Computed values

formula; space group; method; result
tetragonal ScMnAsO; P4/nmm; r²SCAN; "nearest neighbours (Sc–O) 2.12 Å; nearest neighbours (Mn–As) 2.49 Å"
tetragonal YRhCu2; I4/mmm; r²SCAN; "nearest neighbours (Cu–Cu) 2.73 Å; nearest neighbours (Y–Rh) 2.73 Å"
NiPtCuZn; F-43m; r²SCAN; "absorption of a small sphere in water (400 to 700 nm) 18 μm²/μm³; absorption of a small sphere in water (700 to 1350 nm) 4.8 μm²/μm³"
CrHfNbO6; P42nm; r2SCAN+U; "shear modulus 107 GPa; Young's modulus 278 GPa; Poisson ratio 0.29; density 6.77 g/cm³; hydrostatic bulk modulus 222 GPa; universal anisotropy index 1.6"